DFT results

1. bilayer of GaSe-type Ga2SSe (S-Ga-Ga-Se from the bottom) on HfS2 in AbC CbbC stacking, stacking notation starts at the bottom, capitals mark anions, common in-plane lattice imposed on the layers: rev-vdW-DF2 (remark: not checked against measurements; sensitive to the choice of valence shells) energy relative to AbC AccA stacking 67.09 meV per unit cell, interlayer spacing d (between the facing atomic planes) 3.603 angstrom
2. pristine Mo(110), band of the antisymmetric C-H stretch of CH3 bonded to N (2 modes per cell) at the reacting site before the step NMe2* → MeN=CH2* + H* (earlier: NMe2 is adsorbed alone), simulation cell of 1.1 nm²: r2SCAN+rVV10 (remark: not checked against measurements) per-cell infrared absorption intensity for light polarized normal to the surface 2.0 km/mol